## Ti2Rh3Co3 [P-4m2, No. 115], (001) plane strained biaxially by +1%
PBE results
magnetic moment: 0.2 μB per atom

## CsRbSnCl6 [F-43m, No. 216]
r²SCAN results
remark: doubtful: it includes the strain energy of another functional's geometry
formation energy from the elements: -1.8 eV per atom